Compound; Case; Method; Highest net Hirshfeld spin carried by any one O atom bonded only to the central Te; Spin population (Hirshfeld) of the hydroxido ligand
gaseous TeO2(OH); name: hydroxodioxotellurium; ωB97X-D3(BJ); 0.90; 0.00